DFT results

Task: estimate the HSE12 result for the V_O^0 defect (site 2 of 3) in a sheet of arsenic(III) oxide (periodic cell with 20 atoms).
Answer: ionization potential (IP) 6.0 eV

Q: What does HISS give for a sheet of InGeS3?
A: The ionization potential (IP) is 7.3 eV.